First-principles data

zinc blende Al0.67Sc0.33N with Zn on 4.17% of the cation sites and Hf on 4.17% of the cation sites, stress-free, one quasi-random Al28Sc16Hf2Zn2N48 cell / r2SCAN+rVV10 (remark: not checked against measurements) / lattice constant a: 4.562 Å
rock-salt GaN co-doped with 4.17 at.% Li and 8.33 at.% Si (cation basis), stress-free, Ga<sub>42</sub>Si<sub>4</sub>Li<sub>2</sub>N<sub>48</sub> SQS supercell, one configuration / r2SCAN+rVV10 (remark: not checked against measurements) / lattice constant a: 4.190 Å
layered hexagonal phase of AlN containing zinc at 16.7% and titanium at 16.7% of the cation sites, constrained to stay flat, epitaxial constraint: wurtzite-phase (0001), biaxial strain -3%, single quasirandom configuration, Al<sub>32</sub>Zn<sub>8</sub>Ti<sub>8</sub>N<sub>48</sub> / r2SCAN (remark: not checked against measurements) / lattice constant a: 3.073 Å / lattice constant c: 4.810 Å
zinc blende Al0.67Sc0.33N with C on 4.17% of the anion sites and O on 4.17% of the anion sites, stress-free, Al<sub>32</sub>Sc<sub>16</sub>C<sub>2</sub>N<sub>44</sub>O<sub>2</sub> SQS supercell, one configuration / PBEsol (remark: not checked against measurements) / lattice constant a: 4.540 Å
rock salt AlN with Mg on 8.33% of the cation sites and Sn on 8.33% of the cation sites, stress-free, one quasi-random Al40Mg4Sn4N48 cell / LDA (remark: not checked against measurements) / lattice constant a: 4.089 Å
layered hexagonal phase of AlN containing magnesium at 8.33% and vanadium at 4.17% of the cation sites, constrained to stay flat, stress-free, Al<sub>42</sub>Mg<sub>4</sub>V<sub>2</sub>N<sub>48</sub> SQS supercell, one configuration / LDA (remark: not checked against measurements) / lattice constant a: 3.297 Å / lattice constant c: 4.121 Å
cubic ZrN (No. 225), at a constant hydrostatic pressure of 4 GPa / RPBE / lattice constant a: 4.594 Å [experiment: ZrN (fcc, Fm-3m) at ambient pressure: a = 4.577 Å]
layered hexagonal (held flat) AlN with Zn on 16.7% of the cation sites and Zr on 16.7% of the cation sites, clamped to the wurtzite phase's (0001) plane at +1% biaxial strain, one quasi-random Al32Zn8Zr8N48 cell / LDA (remark: not checked against measurements) / lattice constant a: 3.232 Å / lattice constant c: 4.521 Å
perovskite SrTiO<sub>3</sub> with 4 Sr replaced by Ba in a supercell of 8 formula units, one quasi-random cell, (110) film at -2% biaxial strain, space group Ama2, pseudocubic axes a ≤ b / r2SCAN+rVV10 (remark: not checked against measurements; for one orientation of the dopants) / lattice constant a: 3.938 Å / lattice constant b: 3.938 Å / lattice constant c: 3.871 Å / volume per formula unit: 59.99 Å³ / mean bond angle at the anions that join octahedra: 174.6 degrees / largest deviation of a cell angle from 90°: 1.9 degrees
layered hexagonal (held flat) AlN with Ga on 4.17% of the cation sites and Y on 4.17% of the cation sites, stress-free, one quasi-random Al44Ga2Y2N48 cell / PBEsol (remark: not checked against measurements) / lattice constant a: 3.333 Å / lattice constant c: 4.208 Å
WSe2 (P63/mmc), 2H polytype / optB88-vdW / lattice constant a: 3.328 Å / lattice constant c: 13.314 Å
layered hexagonal polymorph of AlN (kept unbuckled) with calcium on 12.5% of the metal sites and 4.17% of the nitrogen sites vacant for charge balance, stress-free, Al<sub>42</sub>Ca<sub>6</sub>N<sub>46</sub> SQS supercell, one configuration / r2SCAN+rVV10 (remark: not checked against measurements) / lattice constant a: 3.354 Å / lattice constant c: 4.273 Å